r2SCAN ΔSCF on r2SCAN+rVV10 geometries run on p(2×2) asymmetric-dimer reconstruction of clean Si(100), Si atom (bonded to 2 H and 2 I) of intact adsorbed SiH2I2, coverage 0.85 per nm² (remark: its lab check passed, but had no case like this; at best metastable, as a reacted form is lower; less sure, as electrons probably drifted into a level that the hole pulls down) finished: core-level Si 2p3/2 binding energy (from the vacuum level of the adsorbate-free surface, calibrated to one measured line) = 106.92 eV, core-level Si 2p3/2 binding-energy shift (relative to the substrate's own line) = 2.67 eV, final-state (screening) part of the Si 2p3/2 shift (relative to the substrate's own line) = 0.67 eV
PBEsol ΔSCF on r2SCAN+rVV10 geometries run on amorphous SiO2 with 2.1 OSiMe3 and 2.1 OH per nm², surface Si atom (bonded to 4 O; 3.9 Å below the surface's top heavy atom) (remark: its lab check passed, but had no case like this; one small patch, and a learned potential made the glass; the surface is metastable, as it has a lower form) finished: core-level Si 2p3/2 binding energy (from the vacuum level, calibrated to one measured line) = 107.39 eV, core-level Si 2p3/2 binding-energy shift (relative to the substrate's own line) = -0.74 eV